First-principles data

We ran r2SCAN+rVV10 on neutral P_Sb (site 2 of 3) in ordered InP0.625Sb0.375 in No. 6 (32-atom cell, from the pure elements) and found that its energy of formation is -0.52 eV. We ran HSE on neutral Au_Pt (site 1 of 3) in Pt5AuZn2 in No. 55 (32-atom cell, from the pure elements) (remark: doubtful: it includes the strain energy of another functional's geometry) and found that its energy of formation is 0.28 eV.